First-principles data

rev-vdW-DF2//r2SCAN+rVV10 predicts that TiI4 adsorbed on bare Si(100), with buckled dimers (p(2×2)) (coverage 0.85 per nm², intact) (remark: the same calculation in r2SCAN+rVV10 missed its lab check; at best metastable, as a reacted form is lower in r2SCAN+rVV10) has an adsorption energy E_ads (negative = exothermic) of -2.25 eV.
rev-vdW-DF2 predicts that adsorbed layer of F atoms on Rh(111) (in-plane cell area 1.01 nm²) (remark: at best metastable in rev-vdW-DF2; may be far too high, as forms that rebuild the surface were set aside) has an E_f per adsorbate at 19.9 nm⁻² (average, referenced to F2(g)) of -1.49 eV.
harmonic transition-state theory on r2SCAN+rVV10//rev-vdW-DF2 gives the surface reaction chain-C6(ads) → 2 CCC(ads) on the Si-terminated (10-12) surface of NbSi2 (chain-C6: a chain of bare carbon atoms) (remark: the same calculation in rev-vdW-DF2 missed its lab check on barriers; the surface itself rearranges) a log10 of the forward rate constant in s⁻¹ at 200 °C of -2.4, a log10 of the forward rate constant in s⁻¹ at 300 °C of 0.6, a log10 of the forward rate constant in s⁻¹ at 400 °C of 2.7 and a log10 of the reverse reaction rate per site in s⁻¹ at unit coverages and 300 °C of -6.2.
RPBE-D3//r2SCAN+rVV10 predicts that HCHO adsorbed on α-quartz SiO2(0001) with 9.7 geminal silanols per nm² (coverage 0.70 per nm², intact) (remark: the same calculation in r2SCAN+rVV10 missed its lab check; at best metastable, as a reacted form is lower in r2SCAN+rVV10) has an adsorption energy E_ads (negative = exothermic) of -0.26 eV.
RPBE on r2SCAN+rVV10 geometries gives one Mo atom on free-standing monolayer h-BN with a single B vacancy, at 6% biaxial tension (remark: the same calculation in r2SCAN+rVV10 missed its lab check) a binding energy at the most stable site, relative to the free atom (positive = bound) of 9.05 eV, a transition-state energy for penetration relative to the free atom of -8.45 eV, an energy of the lowest-energy site referenced to the adatom on the pristine sheet of -9.15 eV and an energy change from an adatom on the pristine sheet to the transition state for crossing the sheet of -8.55 eV.
TASK on r2SCAN+rVV10 geometries predicts that a shorted capacitor of polar (Pca21) Hf0.5Zr0.5O2 (111) between Ru(0001) electrodes (6 cation planes thick, ordered alloy, hcp Ru strained to fit the film, abrupt single-domain model, polarization counted from cubic fluorite, with 1/2 O added for each outermost cation at its top interface, at the bottom electrode) (remark: the same calculation in r2SCAN+rVV10 missed its lab check; includes any change in the interface's bonding) has a Δφ_Bn on switching P from pointing toward the electrode to pointing away from it of -0.17 eV.
HSE06 on r2SCAN+rVV10 geometries predicts that 3R-stacked bilayer WS2 (AbA BcB) (-4% equibiaxial strain, bottom-up stacking notation, uppercase anions) (remark: not checked against measurements) has an energy separation of the two uppermost valence bands at the K point of 41 meV and a V_top − V_bottom (mean electrostatic potential at each layer's atoms) of -34.9 mV.
PBE0-D3(BJ)/SMD//B3LYP-D4 with 12 explicit outer waters gives the aqueous deprotonation step [ZnCl3(H2O)]⁻ → [ZnCl3(OH)]²⁻ + H⁺ (remark: the same calculation in ωB97M-V/SMD missed its lab check; the method's mean absolute error on like measurements is 2.2 log units) an acid dissociation exponent at 25 °C of 7.6.
binary-encounter-Bethe (BEB) theory on Hartree-Fock orbitals with an ωB97M-V threshold predicts that gaseous InBr (name: indium monobromide) (remark: not checked against measurements) has a total ionisation cross section σ_ion for 10 eV electrons of 0.174 Å², a total ionisation cross section σ_ion for 12 eV electrons of 1.04 Å², a total ionisation cross section σ_ion for 15 eV electrons of 2.67 Å², a total ionisation cross section σ_ion for 20 eV electrons of 4.79 Å², a total ionisation cross section σ_ion for 30 eV electrons of 6.96 Å² and a total ionisation cross section σ_ion for 50 eV electrons of 8.47 Å².
LAK on r2SCAN geometries predicts that Ge (Fd-3m) with Al on 0.781% of the Ge sites (3.4×10²⁰ cm⁻³) (periodic array of neutral dopants, at the undoped r2SCAN lattice, no spin-orbit coupling, conduction band edge taken at L) (remark: not checked against measurements) has a conduction band energy at the Γ point with respect to the CBM in the pristine host of 0.032 eV, a change with doping in the energy of the zone-centre valley relative to the conduction band edge of 0.004 eV, an energy of the conduction-band valley 0.81 of the way from the zone centre to X in the undoped crystal, measured from the conduction-band edge of 0.300 eV and an energy shift upon doping of the conduction valley at 0.81 of the Γ–X distance, measured from the band edge of -0.006 eV.
PBEsol + Boltzmann transport with a constant mean free path predicts that cubic Nb3Ir (Pm-3n, #223) (relaxed using the r2SCAN functional) (remark: the same calculation in r2SCAN missed its lab check; the mean Hall coefficient's sign depends on the scattering that is assumed) has a weak-field ordinary Hall coefficient at 295 K of -1.17 ×10⁻¹⁰ m³/C.
r2SCAN+rVV10 gives an isolated slab with 6 metal-atom layers built from bulk antipolar Pbca Hf0.5Zr0.5O2 in the (001) orientation (orientation given for a 10.0 Å × 5.2 Å × 5.1 Å cell, alternating hafnium and zirconium planes, biaxial strain ε = -1.5%, bare surfaces) (remark: not checked against measurements) a cation layer 1 effective coordination number (layers numbered from the surface, mean of top and bottom) of 5.6, a cation layer 2 effective coordination number (layers numbered from the surface, mean of top and bottom) of 6.7 and a cation layer 3 effective coordination number (layers numbered from the surface, mean of top and bottom) of 6.8.